| compound | space group | theory | mass per unit volume [g/cm³] | energy relative to competing phases [meV/atom] | cohesive energy [eV per atom] | measured |
|---|---|---|---|---|---|---|
| Mg₃V₂O₈ | R3̄m, rhombohedral | r²SCAN | 3.53 | 19 | 5.68 | Mg3V2O8 (orthorhombic, Cmce): density 3.473 g/cm³ (calculated crystallographic density) |